DFT-PBEsol predicts that hexagonal Ba3RhC3N3 [P63/m] ([11-20] axis strained uniaxially by +1.6%) has a hole mass (harmonic mean over directions) of 1.342 m_e, an energy relative to the unstrained cell of 0.943 meV/atom and a uniaxial stress, positive in tension of 1.016 GPa. DFT-r2SCAN gives rhombohedral CsBrF6 [R-3m] ([0001] axis strained uniaxially by +3%) (remark: doubtful) a hole mass (harmonic mean over directions) of 5.540 m_e. optB88-vdW gives tetragonal ZrTiGe2O8 [I-4] (ε_biax = +1.2% in the (001) plane) (remark: doubtful) a hole mass (harmonic mean over directions) of 1.113 m_e. GLLB-SC predicts that tetragonal BaBiSe2F [P4/nmm] has a hole mass (harmonic mean over directions) of 0.305 m_e. DFT (LDA) predicts that trigonal Ga7AlTeSe7 [P3m1] has a hole mass (harmonic mean over directions) of 0.267 m_e. BEEF-vdW gives B-Ta2O5 ((100) plane strained biaxially by +2%, remaining dimensions unchanged) a hole mass (harmonic mean over directions) of 4.330 m_e. DFT (LDA) predicts that rhombohedral La2GeBr2 [R-3m] (remark: doubtful) has a hole mass (harmonic mean over directions) of 0.839 m_e. vdW-DF-C09 predicts that orthorhombic C3H3BrO2 [Cmc21] (remark: doubtful) has a hole mass (harmonic mean over directions) of 7.321 m_e. DFT-PBEsol predicts that scheelite-type SrMoO4 [I41/a] (at 8 GPa) (remark: doubtful) has a hole mass (harmonic mean over directions) of 2.242 m_e. AM05 gives cubic BaSrInVO6 [F-43m] (remark: doubtful) a hole mass (harmonic mean over directions) of 1.237 m_e. DFT-r2SCAN gives tetragonal SnPb4SeTe4 [I4/mmm] a hole mass (harmonic mean over directions) of 0.112 m_e. DFT-r2SCAN gives monoclinic ordered ZnSe0.5Te0.5 [Cm] a hole mass (harmonic mean over directions) of 0.278 m_e. MS0 gives tetragonal Sr3Al2O6 [I4/mmm] (ε_biax = -1.2% in the (100) plane) a hole mass (harmonic mean over directions) of 1.089 m_e. r2SCAN+D3(BJ) predicts that gamma-SeO2 [Pmc21] has a hole mass (harmonic mean over directions) of 2.720 m_e. r2SCAN+D3(BJ) predicts that monoclinic C3H3BrN2O3 [P21/m] (ε_biax = +1% in the (001) plane) (remark: doubtful) has a hole mass (harmonic mean over directions) of 2.895 m_e. MGGAC gives trigonal SrHfSb2O8 [P-3] (fixed SrHfP2O8 cell) (remark: doubtful) a hole mass (harmonic mean over directions) of 2.150 m_e. r2SCAN+D3(BJ) gives triclinic NaC9H7O7 [P-1] (ε = -1.5% along [001], all other strain components zero) (remark: doubtful) a hole mass (harmonic mean over directions) of 2.469 m_e. DFT (LDA) gives trigonal AgLi2IrH6 [P-3m1] a hole mass (harmonic mean over directions) of 0.562 m_e, an elastic constant C11 of 71.92 GPa, an elastic constant C12 of 14.69 GPa, an elastic constant C13 of 2.64 GPa and an elastic constant C33 of 232.5 GPa. AK13 predicts that titanite-type CaSi2O5 [C2/c] (remark: doubtful) has a hole mass (harmonic mean over directions) of 2.980 m_e. DFT-PBEsol gives monoclinic Sb7O5F11 [C2] (under 5 GPa) (remark: doubtful) a hole mass (harmonic mean over directions) of 4.636 m_e. SG4 predicts that monoclinic Ba2InGaO5 [Cm] ((001) plane strained biaxially by +1%, remaining dimensions unchanged) has a hole mass (harmonic mean over directions) of 3.975 m_e, an energy relative to the unstrained cell of 1.864 meV/atom and a mean in-plane stress, positive in tension of 2.170 GPa. rVV10 gives hexagonal Kr [P63/mmc] a hole mass (harmonic mean over directions) of 1.773 m_e. DFT-PBEsol predicts that Cu2GaAlO4 [P-3m1] (-0.8% biaxial strain in the (0001) plane) (remark: doubtful: two programs disagree under PBEsol) has a hole mass (harmonic mean over directions) of 2.331 m_e and a mean in-plane stress, positive in tension of -3.037 GPa. OFR2 predicts that orthorhombic ZnSnAsP [I212121] has a hole mass (harmonic mean over directions) of 0.100 m_e.